Simulation summary

DFT (r2SCAN) run on AlY₂TeSeBr₃Cl₂ (C2) finished: mean atomic volume = 34.2 Å3/atom